DFT results

## amorphous InGaZnO4 of low density (5.24 g/cm³), O atom (bonded to 2 In and 1 Ga; 3.49 Å from the defect) at an O vacancy (charge 0; the missing O was bonded to 2 In and 1 Ga; nearest metals In at 1.7 Å, In at 1.8 Å, Ga at 2.2 Å, Ga at 2.9 Å and In at 3.4 Å)
r²SCAN results
remark: such values missed their lab check; a learned potential made the glass
oxygen-17 quadrupolar coupling C_Q: 5.02 MHz
EFG tensor asymmetry: 0.27